First-principles data

Within r2SCAN, a film, in (11-20) orientation, of SrNiSi2 (about 10 Å thick (on the ordered crystal's own axes)) is found to have a vacuum work function of 3.39 eV. Within HSE06, the orthorhombic ZrNiSi2 (001) surface [#63] (9.6 Å film) is found to have a vacuum work function of 4.53 eV. the cubic TiV2Mo (110) surface [#216] (6.5 Å film) was studied in HSEsol+SOC, where its vacuum work function equals 4.87 eV. The (001) surface of SrFeN2 [P21/c] (12.3 Å film) was studied in r²SCAN+rVV10, where its vacuum work function equals 2.54 eV. The (110) surface of TiRuFeGe [F-43m] (10.4 Å film) was studied in r2SCAN (remark: doubtful: the cells may be in different spin or electronic states, so their differences needn't come from the stated change), where its vacuum work function equals 4.32 eV. the monoclinic PdAu3Al (110) surface [#12] (11.4 Å film) was studied in PBEsol, where its vacuum work function equals 4.79 eV. Within SG4, the monoclinic Hf2Ni3Cu4 (001) surface [#12] (18.1 Å film) is found to have a vacuum work function of 4.65 eV. the rhombohedral TiNbMo4Ru2 (11-20) surface [#166] (11.0 Å film) was studied in HSE06, where its vacuum work function equals 4.57 eV. The (11-20) surface of In3AlN4 [R-3m] (4.8 Å film) was studied in HSE06 (remark: doubtful), where its vacuum work function equals 4.63 eV. the orthorhombic MnFe5Al6 (010) surface [#65] (6.1 Å film) was studied in r2SCAN (remark: doubtful), where its vacuum work function equals 4.53 eV. The (10-10) surface of La3CrAl3Ge2 [P-62m] (12.4 Å film) was studied in HSE06, where its vacuum work function equals 2.58 eV. the tetragonal CeNi2Si2 (100) surface [#139] (8.0 Å film) was studied in PBEsol, where its vacuum work function equals 3.88 eV. Within MS-PBEl, the (100) surface of BaIr2As2 [I4/mmm] (6.1 Å film) is found to have a vacuum work function of 3.79 eV. the tetragonal Co2PtNi (100) surface [#139] (3.6 Å film) was studied in r²SCAN+rVV10, where its vacuum work function equals 4.92 eV. the tetragonal Fe3Co2 (001) surface [#139] (7.0 Å film) was studied in BEEF-vdW, where its vacuum work function equals 4.19 eV. The (001) surface of MnAlSi [P4/nmm] (5.7 Å film) was studied in PBEsol, where its vacuum work function equals 4.52 eV.